Simulation summary

- Ge dangling bond (backed by two Ge and one O) with added O near the interface of GeO2 on Ge(001), distance from interface 1 into the Ge: 0.8 Å: r2SCAN meta-GGA (remark: one site in one model; the site was built around H, so may be tight; a lower structure may be missing; the passivant also bonds to other atoms; its depth differs with its charge; not checked against measurements) reaction energy ΔE for passivation with a reservoir of O₂ molecules (Fermi level in the middle of the germanium band gap, negative when exothermic) -2.41 eV, passivation energy E_pass (H₂O in, H₂ out, negative = exothermic) at midgap Fermi level of Ge 0.08 eV
- Si DB (N_3 back-bonds) with added O, Si₃N₄ on polar Al₀.₂₅Ga₀.₇₅N, near-interface, amorphous Si₃N₄ on Al₀.₂₅Ga₀.₇₅N(0001̄) (N face), interface no. 2, 1.0 Å from the interface into the Si₃N₄: HISS (remark: one site in one model; the site was built around H, so may be tight; a lower structure may be missing; the passivant also bonds to other atoms; its rebonding leaves an atom further out short of a bond; not checked against measurements) passivation reaction energy Er (products minus reactants) using O₂ molecules as the reference, with the Fermi level halfway between the Al₀.₂₅Ga₀.₇₅N band edges -2.95 eV, passivation reaction energy (negative if exothermic) from H2O, releasing H2 (Fermi level at mid-gap of Al0.25Ga0.75N) -0.19 eV
- O-decorated regular Si-Si bond near the SiO₂/Si(001) interface, 0.2 Å into the a-SiO₂ from interface 2: HISS (remark: one site in one model; not checked against measurements) reaction energy ΔE for passivation with a reservoir of O₂ molecules (Fermi level in the middle of the silicon band gap, negative when exothermic) -4.37 eV, passivation energy E_pass (H₂O in, H₂ out, negative = exothermic) at midgap Fermi level of Si -1.61 eV